DFT results

According to hybrid DFT (HSE06), cubic Cu3Fe4DyO12 (Im-3) has a largest single-site spin moment (m_max) of 4.921 μ_B.
According to hybrid DFT (HSE06), the (110) cubic NiKCs2F6 surface (Fm-3m) (slab thickness = 12.5 Å) has a largest single-site spin moment (m_max) of 0.868 μ_B.
According to HSE12, V2Pt2SSe7 (Pm) has a largest single-site spin moment (m_max) of 1.351 μ_B.
At the HISS level, the (001) orthorhombic FeCa3N3 surface (Cmcm) (slab thickness = 12.4 Å) shows a largest single-site spin moment (m_max) of 2.464 μ_B.
At the DFT (r2SCAN) level, cubic U2RbKO6 (Fm-3m) shows a largest single-site spin moment (m_max) of 0.884 μ_B.
According to DFT-PBEsol, the (010) monoclinic NiBa2B2O6 surface (C2/m) (slab thickness = 7.9 Å) has a largest single-site spin moment (m_max) of 1.563 μ_B.
According to HSE12s, a neutral titanium-on-zirconium antisite defect (Ti(Zr)) in tetragonal ZrTi2CrN4 (P4/mmm) (32 atoms/cell) has a largest single-site spin moment (m_max) of 2.953 μ_B.
According to PBEsol+SOC, trigonal VMg2I6 (P-31m) has a largest single-site spin moment (m_max) of 2.591 μ_B and a largest orbital moment magnitude on any atom of 0.031 μ_B.
According to hybrid DFT (HSE06), the (110) beta-cobalt pyroarsenate surface (slab thickness = 14.9 Å) has a largest single-site spin moment (m_max) of 2.736 μ_B.
According to DFT-PBEsol, a nitrogen-on-oxygen substitution (N(O)) (2-fold site) in monoclinic SrH2PbO2Br2 (Cm) (substitution level 1/16) (remark: doubtful: the result may have an error that comes from the set-up or the analysis) has a largest single-site spin moment (m_max) of 0.207 μ_B.
At the DFT (LDA) level, monoclinic Cu3CaSi2Ge2O12 (C2/m) shows a largest single-site spin moment (m_max) of 0.582 μ_B.
At the DFT-PBEsol level, the (11-20) surface of NaPrS2 (R-3m) (6.1 Å film) shows a largest single-site spin moment (m_max) of 2.038 μ_B.
At the DFT (r2SCAN) level, orthorhombic NiScNO (Pmmm) shows a largest single-site spin moment (m_max) of 1.526 μ_B.
According to DFT (r2SCAN), the (11-20) rhombohedral TlRuF6 surface (R-3m) (slab thickness = 11.5 Å) has a largest single-site spin moment (m_max) of 2.173 μ_B.
According to r2SCAN+D3(BJ), a phosphorus-on-sulfur substitution (P(S)) (next to 2 Cu and 1 V) in orthorhombic VCu2RbS4 (Ama2) (substitution level 1/16) (remark: doubtful: the result may have an error that comes from the set-up or the analysis) has a largest single-site spin moment (m_max) of 0.222 μ_B.
At the hybrid DFT (HSE06) level, monoclinic Cr3K2CsTe6 (C2/m) shows a largest single-site spin moment (m_max) of 3.425 μ_B.